First-principles data

tetragonal Ca₂SSe in P4/mmm, ε_biax = +1.5% in the (001) plane, all other strains zero by HSE06 → calculated band gap 3.28 eV
tetragonal K₂ScH₅ in P4/mmm, cell parameters taken from K₂AlH₅ by BLYP → calculated smallest direct gap 2.020 eV
tetragonal ZrInAl₂ in P4/mmm by LDA → calculated band gap 0.00 eV
tetragonal NiAu₄Cu in P4/mmm by HSE06 → volume 15.4 Å³ per atom
tetragonal Ni₅GeGa in P4/mmm by PBEsol → lowest optical phonon at the zone centre (negative if imaginary) 129.3 cm⁻¹
TaP in I41md, -3.6% uniaxial strain along [001] by HISS+SOC → volume 15.2 Å³ per atom
Hf2Al in P-62m by HSE06 → volume 20.5 Å³ per atom
Pb5CdS6 in P-3m1 by HSE12 → calculated smallest direct gap 1.192 eV
trigonal Sn₃SSe₃Te₂ in P3m1 by BEEF-vdW → density of states within about 0.2 eV of the Fermi level 0.303 states/eV per atom
tetragonal silver gallium telluride in I-42d, -2.25% strain along [110], no Poisson relaxation by HSE06 (remark: without LO-TO splitting) → highest zone-center phonon 210 cm⁻¹
rhombohedral Zr₃TaC₂N₂ in R-3m by SCAN+rVV10 → volume 11.9 Å³ per atom
orthorhombic Y₂Pd₄AlGa₃ in Amm2 by r2SCAN → volume 18.3 Å³ per atom